We ran DFT-r2SCAN on Cu interstitial in a-Ru50Ti50 (relaxed from the largest voids, mean over sites) (remark: a learned potential made the glass) and found that its Bader charge of Cu at rest is -0.66 e, its volume enclosed by the zero-flux surfaces around Cu at its equilibrium site is 14.2 Å3, its local magnetic moment of Cu in the relaxed position is 0.0 μ_B and its nearest-neighbour distance from Cu at its equilibrium position is 2.40 Å.
When a surface Cu atom (bonded to H and 9 Cu; level with the adsorbate-free surface's top heavy atom; one of 2 alike) beside the adsorbed product of the step SiH4 → SiH3* + H* on bare Cu(111) (coverage 1.14 per nm²) is calculated with r²SCAN on r²SCAN+rVV10 geometries (remark: the product may have lower forms), the ground-state Bader charge of Cu is 0.07 e and the Bader charge on core-ionised Cu, counting the hole's positive charge is 0.56 e.
We ran DFT-r2SCAN on an extra Cu atom in organosilicate glass (SiCOH) with CH2 as a quarter of its bridges (charge +2, mean over cells' lowest sites) (remark: the glass is a bond-switching model; an electronic state is unsure) and found that its atoms-in-molecules (AIM) charge on Cu is 1.17 e and its M_tot is 1 μ_B.
When Cu interstitial in a-Ni50Ta50 (relaxed from the largest voids, mean over sites) is calculated with DFT-r2SCAN (remark: a learned potential made the glass), the Bader charge of Cu at rest is -0.57 e, the volume enclosed by the zero-flux surfaces around Cu at its equilibrium site is 13.1 Å3, the local magnetic moment of Cu in the relaxed position is 0.0 μ_B and the nearest-neighbour distance from Cu at its equilibrium position is 2.38 Å.